First-principles data

PtNiAl3 (P3m1); DFT-LDA (remark: doubtful: it includes the strain energy of another functional's geometry); heat of formation: -0.81 eV/atom